Simulation summary

At the PET-OMat-S+D3(BJ) (machine-learned potential) level, a sheet of 3R-MoS2 in R3m (3 layers) shows a cleavage energy of 0.51 J/m². In the lab, Mo2Ni3P (P63/mmc) shows a = 4.688, c = 7.601 Å (MgZn2 type, X-ray diffraction) and a density of 9.15 g/cm³ (MgZn2 type, X-ray density, X-ray diffraction). According to DFT-PBEsol, molybdenum nickel phosphide (Mo2Ni3P) in P63/mmc has a lattice constant a of 4.698 Å, a lattice constant c of 7.324 Å, a density of 9.464 g/cm³, a mean distance to the nearest neighbour of 2.412 Å and a shortest distance between two atoms of 2.286 Å. Measurements on Se (hexagonal, P3121) find a band gap of 1.74 eV (300 K). At the rev-vdW-DF2 level, selenium in Pm-3m shows a calculated band gap of 0.00 eV. According to HSE06+D3(BJ), Cd4ZnS3Se2 in Imm2 has a calculated band gap of 1.82 eV.